Simulation summary

Calculations on NaLa(CO3)2 (Pmc2_1, No. 26) with DFT (PBE) yield an atomic volume of 12.4 Å3/atom.
With DFT (r2SCAN), we obtain for Yb2U7O3N6 (I4/mmm, No. 139) an atomic volume of 14.4 Å3/atom.
With DFT (r2SCAN), we obtain for RhBe2 (Cmcm) a ρ of 6.80 g cm⁻³, an E_hull (compound itself excluded from the hull) of -13 meV/atom, an energy of cohesion of 4.94 eV/atom and a total DOS at the Fermi energy of 0.18 per eV per atom. In experiments on RhBe2 (phase not stated), the density is 6.775 g/cm³ (X-ray density).
With DFT (r2SCAN), we obtain for Ba2Pt (R-3m) a ρ of 5.66 g cm⁻³, an energy of cohesion of 3.97 eV/atom and a total DOS at the Fermi energy of 0.46 per eV per atom.